First-principles data

At the HSE06+D3 level, zinc-blende InSb shows a magnetization M of 0.00 μB per atom.
According to r2SCAN+D4, monoclinic GeSiSe<sub>3</sub> (P2<sub>1</sub>/c) has an energy barrier for interlayer sliding of 3.59 meV Å⁻².